Calculated properties

compound	space group	method	remark	result
Pb3NdAlTi3O12	R3c	HSE06	4f levels left out	computed band gap with spin-orbit coupling 2.89 eV
LiCd2In5As4Te4	P-42_1m	HSE06	-	computed band gap with spin-orbit coupling 0.15 eV
CuMg2W4SbO16	P2/c	HSEsol	-	computed band gap with spin-orbit coupling 2.43 eV; density 7.11 g/cm³; energy above competing phases 41 meV/atom
Li4Ta7PoO22	R3	r2SCANh	-	computed band gap with spin-orbit coupling 1.84 eV; density 7.45 g/cm³; energy above competing phases 48 meV/atom
Cd7TlP16	P1	r2SCANh	-	computed band gap with spin-orbit coupling 0.79 eV
BiHf7Si7BO32	Pmm2	HSE06	-	computed band gap with spin-orbit coupling 2.48 eV
Zn30OTe24S5	P1	HSEsol	-	computed band gap with spin-orbit coupling 1.26 eV; density 5.63 g/cm³; energy above competing phases 50 meV/atom
La8Ga15SbO36	Cm	r2SCANh	-	computed band gap with spin-orbit coupling 2.80 eV; density 5.99 g/cm³; energy above competing phases 117 meV/atom
TlLu17Ga18O54	P3m1	HSE06	-	computed band gap with spin-orbit coupling 4.13 eV
PbMgGa2O4(OH)4	P-1	HSE06+D3	-	computed band gap with spin-orbit coupling 3.59 eV; density 5.89 g/cm³; energy above competing phases 22 meV/atom
GaV(P2O7)2	P-1	HSE06	-	computed band gap with spin-orbit coupling 2.53 eV
In6Al6SbAs11	P1	HSE06	-	computed band gap with spin-orbit coupling 1.33 eV
(H3O)8NiSn3Cl24·32H2O	P-1	HSE06	-	computed band gap with spin-orbit coupling 2.33 eV
K40Cu7AsO16Se8	Imm2	HSEsol	-	computed band gap with spin-orbit coupling 1.01 eV; density 2.59 g/cm³; energy above competing phases 22 meV/atom
NaTl3Cr2V2Cl12	P1	HSE06	-	computed band gap with spin-orbit coupling 3.11 eV
BiHf4Zr3O16	P1	HSE06	-	computed band gap with spin-orbit coupling 1.74 eV
Cs2La2Ta3NbO14	Cmm2	HSE06	-	computed band gap with spin-orbit coupling 3.46 eV; density 6.72 g/cm³; energy above competing phases 2 meV/atom
PdHf15O32	P1	HSE06	-	computed band gap with spin-orbit coupling 3.28 eV
LiZn8Al21Te40	P-4	HSE06	-	computed band gap with spin-orbit coupling 2.12 eV; density 4.72 g/cm³; energy above competing phases 4 meV/atom
HgBe7Te8	C2	HSE06	-	computed band gap with spin-orbit coupling 2.21 eV
AgPb2Nb3O10	Cm	HSEsol	-	computed band gap with spin-orbit coupling 1.01 eV; density 7.31 g/cm³
Cu12Cd6Si5As2Te11S12	P1	r2SCANh	-	computed band gap with spin-orbit coupling 0.53 eV; density 5.27 g/cm³
ZrTiSi4(BH4)8F16	C222	HSE06	-	computed band gap with spin-orbit coupling 5.50 eV
NdAc7O8Te4	P2_1/m	HSE06	4f levels left out	computed band gap with spin-orbit coupling 2.59 eV